Simulation summary

At the HSE06 on r2SCAN geometries level, an O atom (bonded to 1 Ga and 3 Zn; 3.12 Å from the defect) at an O vacancy holding one H (charge +1; as H on metal; the missing O was bonded to 4 Zn; nearest metals Zn at 2.0 Å, Zn at 2.0 Å, Zn at 2.9 Å, Zn at 2.9 Å and Zn at 3.3 Å) in a-InGaZnO (In:Ga:Zn = 1:3:6) (remark: such values missed their lab check; a learned potential made the glass) shows a ¹⁷O quadrupolar coupling constant C_Q of -2.06 MHz. At the HSE level, Mg_Al-N_O in alpha-Al2O3 (charge -1, spin 1/2, about C1 symmetry, nucleus: O with 3 Al at 1.82 to 1.92 Å and 1 Mg at 1.97 Å, 2.88 Å from the atom with the most spin) shows a smallest-magnitude principal value of the ¹⁷O hyperfine tensor of -5.11 MHz, a ¹⁷O A-tensor eigenvalue of intermediate magnitude of -5.13 MHz, a ¹⁷O HFC principal value A_ii (greatest in magnitude) of -15.5 MHz and a core contribution to the ¹⁷O Fermi contact term of 2.48 MHz. According to PBEsol + non-self-consistent spin-orbit coupling on rescaled r2SCAN geometries, a self-supporting film (orientation (001), thickness 5.38 nm) of Al3Zr (space group #139) (D023 structure, 37 atomic layers, both faces Al-terminated and cut 2.14 Å above the next Al/Zr layer, 300 K, current along [110]) (remark: not checked against measurements) has a ballistic conductance per unit width for a Fermi level shift of -0.2 eV of 28.1 G₀/nm, a ballistic conductance per unit width for a Fermi level shift of -0.1 eV of 29.3 G₀/nm, a ballistic conductance per unit width for a Fermi level shift of +0.1 eV of 31.2 G₀/nm and a ballistic conductance per unit width for a Fermi level shift of +0.2 eV of 31.9 G₀/nm. At the RPBE//rev-vdW-DF2 level, Mo((CH3)3CN)2Cl2* -> Mo((CH3)3CN)2Cl* + Cl* on Mo(110) with 14.3×10¹⁴ Zn cm⁻² preadsorbed (1.75 nm² cell) (remark: the clean surface's value is doubtful; the top lies below the separated reactants or products) shows a transition-state energy relative to that on the clean surface, both referenced to the gas phase of 2.58 eV. At the PBEsol on HSE06 geometries level, an O vacancy (charge 0; 0.8 Å into the amorphous Al2O3 from the interface; nearest its centre are In at 1.4 Å, Al at 1.9 Å and O at 2.8 Å) in a stack of Al2O3/cation-terminated In0.5Ga0.5As(001) (remark: atoms' shifts narrowly missed their lab check; one small model of the interface; the alloy is an ordered stand-in; atoms move off their sites) shows an initial-state contribution to the defect-induced In 3d binding-energy shift of an atom 1.4 Å from the defect's center of -0.41 eV, an initial-state contribution to the defect-induced Al 2p binding-energy shift of an atom 1.9 Å from the defect's center of 0.21 eV, an initial-state contribution to the defect-induced O 1s binding-energy shift of an atom 2.8 Å from the defect's center of 0.33 eV, an initial-state contribution to the defect-induced O 1s binding-energy shift of an atom 3.0 Å from the defect's center of -0.19 eV, an initial-state contribution to the defect-induced Ga 2p binding-energy shift of an atom 3.2 Å from the defect's center of 0.40 eV and a defect-induced chemical shift of the oxygen 1s binding energy (initial state, one atom, lower-valued of 2 environments at 3.3 Å from the defect centre) of 0.15 eV. According to rev-vdW-DF2, RuCl4* on Al-terminated RuAl(100) precovered by C2H5* at 4.7 nm⁻² (1.07 nm² cell) (remark: the layer rearranges into a higher form than its reference, and a lower one may exist) has a Bader net charge Q_ads of -2.59 e, an adsorption-induced work function change of 0.64 eV and a highest harmonic vibrational frequency of the adsorbate of 350 1/cm. At the rev-vdW-DF2 level, the reaction TiCpCl3* → TiCl3* + (Cp)* on Al-terminated Al3Ti(110) precovered with 17.1 Al per nm² (1.4 nm² cell) (remark: this method missed its lab check on clean surfaces' barriers; the barrier may be too high, as the path starts above the reactants' lowest state; DFT didn't follow the whole path) shows a forward barrier E_a,fwd, referenced to the adsorbed reactant of 1.36 eV and a TS energy vs. gas-phase reactant of 0.59 eV. At the r2SCAN+rVV10 level, W-substitutional As in freestanding ML 2H-WS2 (remark: such values missed their lab check) shows a (-1/-2) level relative to the valence band maximum of 2.50 eV, a (-1/-2) level's depth below the conduction band minimum of -0.53 eV and an ε(-1/-2) − E_vac of -3.45 eV. According to optB86b-vdW, 1L-SnSe2 on polar 1L-In2Te3 (α-In2Se3 type) (2×2 on √3×√3 cells, rotated by 30°, the polar layer strained to fit, the polar layer's dipole away from SnSe2, which lies on its sixfold side) (remark: not checked against measurements) has a VBM relative to the vacuum level above of -5.862 eV and an E_CBM − E_vac (top side) of -5.432 eV. According to HSE06 on r2SCAN geometries, a Ga atom (with a share of the trapped electrons; neighbours O at 1.91, 1.93 and 1.94 Å; nearest metal Zn at 2.54 Å; 1.44 Å from the defect) at an O vacancy with one H 2.1 Å away (charge -1; as H on metal; the missing O was bonded to 1 Ga and 2 Zn; the metals nearest to the vacant site are Ga at 1.4 Å, Zn at 1.7 Å, Zn at 1.7 Å, Zn at 2.9 Å and Ga at 3.2 Å) in amorphous oxide of Ga and Zn in the atomic ratio 1:5 (remark: such values missed their lab check; a learned potential made the glass; metals trap two of the electrons, and in HSE06 such forms are almost never as stable as charge +1) has a NQCC C_Q for Ga-71 of -22.1 MHz and an asymmetry parameter of the nuclear quadrupole interaction of 0.33. According to HISS, a normal Si–Si bond in the vicinity of the Si0.75Ge0.25(001)/SiO2 interface (Si0.75Ge0.25 at the in-plane lattice constant of Si) (1.5 Å into the Si0.75Ge0.25 from interface 1, total charge 0, reaction: Si-Si + HF → Si-F + H-Si) (remark: one path at one site in one model; more than one step, with one saddle converged; not checked against measurements) has a forward barrier height of 0.21 eV and a backward barrier of 2.00 eV. At the r²SCAN level, Ca_Al-H_i in wurtzite AlN (net spin 1 μB at charge -1 and 0 μB at charge -2) (remark: one charge is never the lowest (negative U); the pair isn't bound at some charges) shows a mass-weighted lattice relaxation ΔQ between the -1 and -2 charge states of 1.52 amu^½ Å and a largest atomic displacement between the -1 and -2 charge states of 0.24 Å.